First-principles data

When a (001)-oriented surface of tetragonal In1 Ti8 (space group I4/mmm) (slab thickness = 3.9 Å) is calculated with HISS, the work function is 3.59 eV. We ran DFT (r2SCAN) on a (10-10)-oriented surface of trigonal Co1 Pd1 (space group P-3m1) (slab thickness = 9.1 Å) and found that its work function is 4.80 eV. We ran hybrid DFT (HSE06) on a (100)-oriented surface of tetragonal Ag2 Pd5 Zr1 (space group I4/mmm) (slab thickness = 4.0 Å) and found that its work function is 4.53 eV. We ran DFT (PBEsol) on the (100) surface of SrIrCoSi2 (space group I-4m2) (8.0 Å film) and found that its work function is 4.00 eV. When a (100) film of BaPdSn3 (about 10 Å thick, with Pt for the outermost Pd) is calculated with DFT (PBEsol), the work function is 3.83 eV. When a (110) surface slab of Au1 Mg1 Pd1 Zn1 (thickness ≈ 13 Å, Pt substituted for the outermost Au) is calculated with DFT (PBEsol), the work function is 4.37 eV. We ran DFT (PBEsol) on a (100)-oriented surface of tetragonal Ge2 Ti3 (space group P4/mbm) (slab thickness = 10.1 Å) and found that its work function is 3.96 eV. When a (11-20)-oriented surface of rhombohedral Mg2 Pd3 Sn2 (space group R3m) (slab thickness = 11.2 Å) is calculated with r²SCAN+SOC, the work function is 4.30 eV. When a (11-20)-oriented surface of rhombohedral As1 Sc2 Se1 (space group R-3m) (slab thickness = 9.5 Å) is calculated with hybrid DFT (HSE06), the work function is 3.22 eV. We ran DFT (PBEsol) on a (0001)-oriented surface of hexagonal Ta1 Zn3 (space group P63/mmc) (slab thickness = 6.7 Å) and found that its work function is 4.39 eV. We ran DFT (r2SCAN) on a (010) surface slab of Ge1 Hf2 Ni1 Si1 (film thickness ~8 Å, plane indexed on the ordered lattice, Pd replacing the outermost Ge atoms) and found that its work function is 4.26 eV. We ran DFT (r2SCAN) on a (001)-oriented surface of tetragonal Ba2 Cu1 O4 (space group I4/mmm) (slab thickness = 12.8 Å) and found that its work function is 3.23 eV. We ran optPBE-vdW on a sheet of VSn3S3Se5 (space group Pm) (2 layers) and found that its work function is 5.79 eV. We ran HSE12s+SOC on a (10-10) film of Ba2YS3 (about 14 Å thick (on the ordered crystal's own axes), with Sr for the outermost Ba) and found that its work function is 3.10 eV. When the (10-10) surface of AuBi (space group P63/mmc) (7.9 Å film) is calculated with DFT (PBEsol), the work function is 3.91 eV. We ran r²SCAN+D3(BJ) on a (100)-oriented surface of tetragonal Au1 Ba1 Mg2 Pt1 (space group I4mm) (slab thickness = 4.4 Å) and found that its work function is 2.84 eV.